Computed values

crystal	case	functional	remark	result
Ni incorporated on an interfacial Sc lattice site in a commensurate Al3Sc(111)/Ti(0001) heterostructure	replacing scandium 1.3 Å away from the interface, one solute atom every 0.87 nm², titanium strained -1.6% and -1.6% to fit a 1:4 ratio of surface cells at 0° rotation	r2SCAN	not checked against measurements; an idealized interface, with no sites tried inside the Ti	segregation energy from substitutional solution in the Al3Sc bulk (negative when the solute is bound) -1.07 eV
H-terminated Si(100)-(2×1) (one H per dimer atom)	etch step (*Si)2(*SiH)Si• + COF2(g) → (*Si)2(*SiH)SiF + COF(g) (the dangling bond taking F from COF2), 1.18 nm² surface cell	rev-vdW-DF2//r2SCAN+rVV10	r2SCAN+rVV10 missed its lab check on barriers; semilocal DFT tends to lower or remove radicals' barriers	activation barrier relative to the adsorbed reactants 0.87 eV; ΔE‡ measured from the separated reactants 0.66 eV; backward barrier from the surface-bound products 1.34 eV; overall energy barrier (largest increase from any state to a subsequent one, including desorption) 0.87 eV